Computed values

When a Zn atom (bonded to 4 O; 3.38 Å from the defect) at an O vacancy holding one H (charge +1; as H on metal; the missing O was bonded to 1 In, 1 Ga and 2 Zn; nearest metals Ga at 1.9 Å, Zn at 2.0 Å, In at 2.1 Å, Zn at 2.6 Å and Ga at 3.5 Å) in InGaZnO4 (amorphous, quench rate = 270 K/ps) is calculated with HSE06 on r²SCAN geometries (remark: such values missed their lab check; a learned potential made the glass), the ⁶⁷Zn quadrupole coupling constant (C_Q) is 37.9 MHz.